* lone Mn adatom on stepped Au(111) at the B step (triangular microfacet): transition-state theory on r2SCAN+rVV10 (remark: this method missed its lab check on barriers; the adatom is metastable, as it's lower once it enters or rearranges the surface) rate per path of descending the step by a hop (25 °C) 4e+06 s⁻¹, rate per path of descending the step by a hop (100 °C) 5.8e+07 s⁻¹, rate per path of descending the step by a hop (250 °C) 1.2e+09 s⁻¹, rate per path of descending the step by a hop (400 °C) 6.7e+09 s⁻¹
* a single Co adatom at an A step (with a square microfacet) of Pd(111): transition-state theory on PBEsol (remark: the same calculation in r2SCAN+rVV10 missed its lab check on barriers; the adatom is metastable, as it's lower once it enters or rearranges the surface) rate per path of descending the step by a hop (25 °C) 53 s⁻¹, rate per path of descending the step by a hop (100 °C) 7700 s⁻¹, rate per path of descending the step by a hop (250 °C) 2.3e+06 s⁻¹, rate per path of descending the step by a hop (400 °C) 5.3e+07 s⁻¹
* a single Zn adatom at an A step (with a square microfacet) of Ru(0001): transition-state theory on RPBE with PBEsol's prefactor (remark: the same calculation in r2SCAN+rVV10 missed its lab check on barriers) rate per path of descending the step by a hop (25 °C) 4.5e+10 s⁻¹
* Ti monomer at a B step, the kind with triangular microfacets, on Ti(0001): transition-state theory on PBEsol (remark: the same calculation in r2SCAN+rVV10 missed its lab check on barriers; functionals disagree on its spin) rate per path of descending the step by a hop (25 °C) 5.2e-11 s⁻¹, rate per path of descending the step by a hop (100 °C) 1.9e-06 s⁻¹, rate per path of descending the step by a hop (250 °C) 0.29 s⁻¹, rate per path of descending the step by a hop (400 °C) 220 s⁻¹
* isolated In adatom at the A step of stepped Al(111) (square microfacet): transition-state theory on PBEsol with r2SCAN+rVV10's prefactor (remark: the same calculation in r2SCAN+rVV10 missed its lab check on barriers) rate per path of descending the step by a hop (25 °C) 9.9e+07 s⁻¹, rate per path of descending the step by a hop (100 °C) 6.3e+08 s⁻¹, rate per path of descending the step by a hop (250 °C) 5.2e+09 s⁻¹, rate per path of descending the step by a hop (400 °C) 1.7e+10 s⁻¹
* stepped Rh(100) surface with a single Pd adatom at a close-packed step: transition-state theory on r2SCAN+rVV10 with PBEsol's prefactor (remark: this method missed its lab check on barriers; the program warned about an electronic state; the slab's magnetism may be an artefact) rate per path of descending the step by a hop (25 °C) 1.5e-07 s⁻¹, rate per path of descending the step by a hop (100 °C) 0.0011 s⁻¹, rate per path of descending the step by a hop (250 °C) 30 s⁻¹, rate per path of descending the step by a hop (400 °C) 8600 s⁻¹
* lone Al adatom on stepped Os(0001) at the B step (triangular microfacet): transition-state theory on RPBE with r2SCAN+rVV10's prefactor (remark: the same calculation in r2SCAN+rVV10 missed its lab check on barriers) rate per path of descending the step by a hop (25 °C) 1.9e+07 s⁻¹, rate per path of descending the step by a hop (100 °C) 2.2e+08 s⁻¹, rate per path of descending the step by a hop (250 °C) 3.8e+09 s⁻¹, rate per path of descending the step by a hop (400 °C) 1.8e+10 s⁻¹
* lone Mg adatom on stepped Zn(0001) at the B step (triangular microfacet): transition-state theory on PBEsol with r2SCAN+rVV10's prefactor (remark: the same calculation in r2SCAN+rVV10 missed its lab check on barriers; only a scale, as the barrier is under 3 kT) rate per path of descending the step by a hop (25 °C) 1.5e+11 s⁻¹, rate per path of descending the step by a hop (100 °C) 2.5e+11 s⁻¹, rate per path of descending the step by a hop (250 °C) 4.5e+11 s⁻¹, rate per path of descending the step by a hop (400 °C) 6.4e+11 s⁻¹
* a single Bi adatom at a close-packed step of Cu(100): transition-state theory on RPBE with r2SCAN+rVV10's prefactor (remark: the same calculation in r2SCAN+rVV10 missed its lab check on barriers) rate per path of descending the step by a hop (25 °C) 0.00031 s⁻¹, rate per path of descending the step by a hop (100 °C) 0.45 s⁻¹, rate per path of descending the step by a hop (250 °C) 1800 s⁻¹, rate per path of descending the step by a hop (400 °C) 180000 s⁻¹